Within PBEsol+DMFT, rhombohedral Ba$_2$NiZn [#160] is found to have a maximum dynamically screened moment of a d shell in the paramagnetic state of 0.040 μ_B, a maximum equal-time d-shell moment of 0.853 μ_B and a mass enhancement m*/m of 1.070. tetragonal ordered Hf$_{0.5}$Ti$_{0.5}$IrAgGa [#115] (with the lattice vectors of HfTiIr$_2$Cu$_2$Ga$_2$) was studied in PBEsol+DMFT, where its maximum dynamically screened moment of a d shell in the paramagnetic state equals 0.148 μ_B, its maximum equal-time d-shell moment equals 1.559 μ_B and its mass enhancement m*/m equals 1.052. monoclinic CaFeOS [#4] was studied in PBEsol+DMFT, where its maximum dynamically screened moment of a d shell in the paramagnetic state equals 3.788 μ_B and its maximum equal-time d-shell moment equals 3.819 μ_B. Within PBEsol+DMFT, orthorhombic ordered LaCo$_4$Al$_{0.5}$Ga$_{0.5}$ [#71] is found to have a maximum dynamically screened moment of a d shell in the paramagnetic state of 0.791 μ_B, a maximum equal-time d-shell moment of 1.596 μ_B and a mass enhancement m*/m of 2.425. Within PBEsol+DMFT, cubic NbPtCu$_4$ [#216] is found to have a maximum dynamically screened moment of a d shell in the paramagnetic state of 0.152 μ_B, a maximum equal-time d-shell moment of 1.780 μ_B and a mass enhancement m*/m of 1.054. WC-type niobium(III) nitride [#187] was studied in PBEsol+DMFT, where its maximum dynamically screened moment of a d shell in the paramagnetic state equals 0.042 μ_B and its maximum equal-time d-shell moment equals 1.568 μ_B. Within PBEsol+DMFT, tetragonal IrNiCu [#107] (under 5 GPa) is found to have a maximum dynamically screened moment of a d shell in the paramagnetic state of 0.166 μ_B, a maximum equal-time d-shell moment of 1.042 μ_B and a mass enhancement m*/m of 1.272. Within PBEsol+DMFT, trigonal SrFe$_2$O$_6$ [#162] (with the lattice vectors of SrRu$_2$O$_6$) is found to have a maximum dynamically screened moment of a d shell in the paramagnetic state of 2.980 μ_B and a maximum equal-time d-shell moment of 3.238 μ_B. Within PBEsol+DMFT, hexagonal LaTiSi$_3$ [#194] is found to have a maximum dynamically screened moment of a d shell in the paramagnetic state of 0.080 μ_B, a maximum equal-time d-shell moment of 1.609 μ_B and a mass enhancement m*/m of 1.082. Within PBEsol+DMFT, rhombohedral TiF (titanium(I) fluoride) [#166] (+2% biaxial strain in (0001), no Poisson relaxation) is found to have a maximum dynamically screened moment of a d shell in the paramagnetic state of 0.084 μ_B, a maximum equal-time d-shell moment of 1.552 μ_B and a mass enhancement m*/m of 1.252. orthorhombic ordered W$_{0.5}$Mo$_{0.5}$Pt [#25] was studied in PBEsol+DMFT, where its maximum dynamically screened moment of a d shell in the paramagnetic state equals 0.098 μ_B, its maximum equal-time d-shell moment equals 1.740 μ_B and its mass enhancement m*/m equals 1.043. Within PBEsol+DMFT, MgHfPd2 [Cmmm] is found to have a maximum dynamically screened moment of a d shell in the paramagnetic state of 0.015 μ_B, a maximum equal-time d-shell moment of 0.705 μ_B and a mass enhancement m*/m of 1.008. tetragonal VGeP [#129] was studied in PBEsol+DMFT, where its maximum dynamically screened moment of a d shell in the paramagnetic state equals 0.138 μ_B, its maximum equal-time d-shell moment equals 1.821 μ_B and its mass enhancement m*/m equals 1.212. NbS2IBr [P-1] was studied in PBEsol+DMFT, where its maximum dynamically screened moment of a d shell in the paramagnetic state equals 0.000 μ_B and its maximum equal-time d-shell moment equals 1.614 μ_B. Within PBEsol+DMFT, tetragonal Ta$_2$HfVN$_4$ [#99] (with the lattice vectors of Ta$_2$NbVN$_4$) is found to have a maximum dynamically screened moment of a d shell in the paramagnetic state of 0.802 μ_B, a maximum equal-time d-shell moment of 1.881 μ_B and a mass enhancement m*/m of 1.667. titanium(IV) oxide-II [#60] ((001) in-plane biaxial strain of -1%) was studied in PBEsol+DMFT, where its maximum dynamically screened moment of a d shell in the paramagnetic state equals 0.000 μ_B and its maximum equal-time d-shell moment equals 1.155 μ_B. Within PBEsol+DMFT, trigonal ordered WNbS$_{0.5}$Se$_{3.5}$ [#156] is found to have a maximum dynamically screened moment of a d shell in the paramagnetic state of 0.254 μ_B, a maximum equal-time d-shell moment of 1.709 μ_B and a mass enhancement m*/m of 1.155. Within PBEsol+DMFT, Nb2S [P4/nmm] is found to have a maximum dynamically screened moment of a d shell in the paramagnetic state of 0.120 μ_B, a maximum equal-time d-shell moment of 1.710 μ_B and a mass enhancement m*/m of 1.109. rhombohedral PbMnF$_6$ [#148] (with the lattice vectors of PbReF$_6$) was studied in PBEsol+DMFT, where its maximum dynamically screened moment of a d shell in the paramagnetic state equals 3.005 μ_B and its maximum equal-time d-shell moment equals 3.158 μ_B. Within PBEsol+DMFT, cubic BaFeO$_3$ [#221] is found to have a maximum dynamically screened moment of a d shell in the paramagnetic state of 3.808 μ_B and a maximum equal-time d-shell moment of 3.965 μ_B. tetragonal RhNbO$_4$ [#109] was studied in PBEsol+DMFT, where its maximum dynamically screened moment of a d shell in the paramagnetic state equals 0.030 μ_B and its maximum equal-time d-shell moment equals 1.344 μ_B. Within PBEsol+DMFT, cubic PdGe (palladium monogermanide) [#198] is found to have a maximum dynamically screened moment of a d shell in the paramagnetic state of 0.016 μ_B, a maximum equal-time d-shell moment of 0.758 μ_B and a mass enhancement m*/m of 1.016. cubic BaNbO$_3$ was studied in PBEsol+DMFT, where its maximum dynamically screened moment of a d shell in the paramagnetic state equals 0.184 μ_B, its maximum equal-time d-shell moment equals 1.488 μ_B and its mass enhancement m*/m equals 1.237. Within PBEsol+DMFT, rhombohedral NiMoO$_3$ [#148] is found to have a maximum dynamically screened moment of a d shell in the paramagnetic state of 1.727 μ_B and a maximum equal-time d-shell moment of 1.837 μ_B.